Calculated properties

Ba2LaTaO6 [C2/m], -1% isotropic strain within the (001) plane by MGGAC => calculated bandgap 4.28 eV